First-principles data

Task: estimate the PET-OMat-S (machine-learned potential) result for Co substituting for Cr (site 2 of 3) in Cr2Se3 in P-31c (1 in 16).
Answer: energy of substitution 0.88 eV